Compound & Symmetry & Case & Method & Remark & Result \\
\hline
ZrPtSe$_4$ & P2/c, monoclinic & +1% (100) biaxial strain, out-of-plane dimension fixed & PET-MAD-S 1.6+D3(BJ) (machine-learned potential) & - & E$_{strained}$ − E$_{unstrained}$ 1.616 meV/atom; mean biaxial stress (tension positive) 1.040 GPa \\
MnNi3O4 & P2/m & +2% biaxial strain in the (001) plane & rigid-ion Morse (force field) & - & E$_{strained}$ − E$_{unstrained}$ 7.458 meV/atom; mean biaxial stress (tension positive) 5.885 GPa \\
PbSi5C6 & P3m1 & +1.6% biaxial strain in the (10-10) plane & PET-MAD-S 1.6 (machine-learned potential) & - & E$_{strained}$ − E$_{unstrained}$ 8.185 meV/atom; mean biaxial stress (tension positive) 6.716 GPa \\
MgZn$_4$CdO$_6$ & P3m1, trigonal & +0.8% (0001) biaxial strain & PET-OMAD-S+D3(BJ) (machine-learned potential) & - & E$_{strained}$ − E$_{unstrained}$ 0.889 meV/atom; mean biaxial stress (tension positive) 1.392 GPa \\
α-quartz SiO$_2$ & P3$_2$21, trigonal & -0.5% (0001) biaxial strain & Vashishta (force field) & - & E$_{strained}$ − E$_{unstrained}$ 0.146 meV/atom; mean biaxial stress (tension positive) -0.377 GPa \\
AlN & - & +0.8% (10$\bar{1}$0) biaxial strain & CHGNet 0.3.0+D3(BJ) (machine-learned potential) & - & E$_{strained}$ − E$_{unstrained}$ 1.014 meV/atom; mean biaxial stress (tension positive) 1.944 GPa \\
ordered SrHf$_{0.5}$Ti$_{0.5}$O$_3$ & Amm2, orthorhombic & -1.6% (001) biaxial strain & MACE-MPA-0+D3(BJ) (machine-learned potential) & - & E$_{strained}$ − E$_{unstrained}$ 7.000 meV/atom; mean biaxial stress (tension positive) -5.452 GPa \\
PtPdNi2Si4 & Pm & +2.4% biaxial strain in the (010) plane & DFT-PBEsol & doubtful & E$_{strained}$ − E$_{unstrained}$ 8.965 meV/atom \\
AgAlPt3O8 & R3m & -1% biaxial strain in the (0001) plane & MACE-MPA-0+D3(BJ) (machine-learned potential) & - & E$_{strained}$ − E$_{unstrained}$ 2.031 meV/atom; mean biaxial stress (tension positive) -2.769 GPa \\
TiW$_3$ & C2/m, monoclinic & -2% uniaxial deformation along [010] & PET-OMat-S (machine-learned potential) & - & E$_{strained}$ − E$_{unstrained}$ 4.427 meV/atom; uniaxial stress (tension positive) -4.419 GPa \\
GeSi$_2$O$_6$ & C222, orthorhombic & +2% uniaxial deformation along [010] & CHGNet 0.3.0 (machine-learned potential) & - & E$_{strained}$ − E$_{unstrained}$ 1.455 meV/atom; uniaxial stress (tension positive) 1.579 GPa \\
BaCaAu2Si2 & Pmm2 & -3% uniaxial strain along [001] & DFT-PBEsol & doubtful & E$_{strained}$ − E$_{unstrained}$ 6.755 meV/atom \\
TiSiC$_2$ & R3m, rhombohedral & -2% uniaxial deformation along [0001] & DFT-PBE & - & E$_{strained}$ − E$_{unstrained}$ 4.833 meV/atom; uniaxial stress (tension positive) -6.420 GPa \\
CdTe & - & -1.5% uniaxial deformation along [111] & Stillinger-Weber (force field) & - & E$_{strained}$ − E$_{unstrained}$ 1.067 meV/atom; uniaxial stress (tension positive) -0.657 GPa \\
ordered Sn$_{0.4}$Si$_{0.6}$ & Imm2, orthorhombic & -1% (100) biaxial strain & GFN1-xTB (tight binding) & - & E$_{strained}$ − E$_{unstrained}$ 1.974 meV/atom; mean biaxial stress (tension positive) -1.280 GPa \\
tetragonal ZrOS & P4/nmm, tetragonal & -2% uniaxial deformation along [110] & DFT (r2SCAN) & - & E$_{strained}$ − E$_{unstrained}$ 4.771 meV/atom; uniaxial stress (tension positive) -5.667 GPa \\
LaSb$_5$O$_{12}$ & R$\bar{3}$m, rhombohedral & +2.4% (0001) biaxial strain, out-of-plane dimension fixed & CHGNet 0.3.0+D3(BJ) (machine-learned potential) & - & E$_{strained}$ − E$_{unstrained}$ 9.888 meV/atom; mean biaxial stress (tension positive) 4.254 GPa \\
ordered Cd$_{0.5}$Zn$_{0.5}$Ge$_2$O$_5$ & Amm2, orthorhombic & -2.4% (001) biaxial strain, out-of-plane dimension fixed & DFT-PBEsol & - & E$_{strained}$ − E$_{unstrained}$ 16.91 meV/atom; mean biaxial stress (tension positive) -10.27 GPa \\
In$_2$GaAsSb$_2$ & P3m1, trigonal & under uniaxial strain of +2% in the [1$\bar{1}$00] direction, other dimensions fixed & DFT-PBE & - & E$_{strained}$ − E$_{unstrained}$ 2.734 meV/atom; uniaxial stress (tension positive) 1.413 GPa \\
CoPd & P$\bar{6}$m2, hexagonal & under uniaxial strain of +2.4% in the [11$\bar{2}$0] direction, other dimensions fixed & PET-OMat-S (machine-learned potential) & - & E$_{strained}$ − E$_{unstrained}$ 6.433 meV/atom; uniaxial stress (tension positive) 5.993 GPa \\
Zn3S2Te & I-4m2 & -4.5% biaxial strain in the (001) plane, other dimensions held & DFT-PBE & - & E$_{strained}$ − E$_{unstrained}$ 42.47 meV/atom; mean biaxial stress (tension positive) -7.256 GPa \\
ordered Ba$_{0.5}$Sr$_{0.5}$ZrO$_3$ & Pmm2, orthorhombic & -1% uniaxial deformation along [010] & DFT-PBEsol & - & E$_{strained}$ − E$_{unstrained}$ 1.330 meV/atom; uniaxial stress (tension positive) -2.738 GPa \\
CdZnTe2 & Pmm2 & +1.5% biaxial strain in the (001) plane & bond-order (force field) & - & E$_{strained}$ − E$_{unstrained}$ 2.353 meV/atom; mean biaxial stress (tension positive) 0.816 GPa \\
ordered Si$_{0.5}$Ge$_{0.5}$ & Pmma, orthorhombic & -3% (100) biaxial strain & DFT-PBE & - & E$_{strained}$ − E$_{unstrained}$ 22.59 meV/atom; mean biaxial stress (tension positive) -5.542 GPa \\
ordered Sn$_{0.125}$Si$_{0.875}$ & Pm, monoclinic & +1.5% (100) biaxial strain, out-of-plane dimension fixed & GFN1-xTB (tight binding) & - & E$_{strained}$ − E$_{unstrained}$ 5.891 meV/atom; mean biaxial stress (tension positive) 2.638 GPa \\
AuIn$_2$Sn$_2$Sb & R3m, rhombohedral & +1.2% (0001) biaxial strain & DFT-PBEsol & doubtful & E$_{strained}$ − E$_{unstrained}$ 1.417 meV/atom \\
ordered Sn$_{0.75}$Si$_{0.25}$ & P$\bar{4}$m2, tetragonal & -4.5% (100) biaxial strain, out-of-plane dimension fixed & DFT (LDA) & - & E$_{strained}$ − E$_{unstrained}$ 54.80 meV/atom; mean biaxial stress (tension positive) -6.729 GPa \\
InScN2 & Pna21 & +2.4% uniaxial strain along [100], other dimensions held & PET-OMAD-S (machine-learned potential) & - & E$_{strained}$ − E$_{unstrained}$ 5.402 meV/atom; uniaxial stress (tension positive) 4.753 GPa \\
ZrWGa$_6$ & C2/m, monoclinic & -2% (010) biaxial strain & MACE-MPA-0 (machine-learned potential) & - & E$_{strained}$ − E$_{unstrained}$ 6.622 meV/atom; mean biaxial stress (tension positive) -3.381 GPa \\
ordered AlP$_{0.8}$As$_{0.2}$ & Imm2, orthorhombic & -3% uniaxial deformation along [100] & GFN1-xTB (tight binding) & - & E$_{strained}$ − E$_{unstrained}$ 6.333 meV/atom; uniaxial stress (tension positive) -3.225 GPa \\
K$_2$BaMgP$_2$O$_8$ & P$\bar{3}$m1, trigonal & -0.5% (0001) biaxial strain & DFT-PBEsol & - & E$_{strained}$ − E$_{unstrained}$ 0.592 meV/atom; mean biaxial stress (tension positive) -1.090 GPa \\
ordered Ni$_3$Ge$_{0.5}$Si$_{0.5}$ & P4/mmm, tetragonal & +2% (001) biaxial strain & PET-OMAD-S (machine-learned potential) & - & E$_{strained}$ − E$_{unstrained}$ 7.399 meV/atom; mean biaxial stress (tension positive) 5.245 GPa \\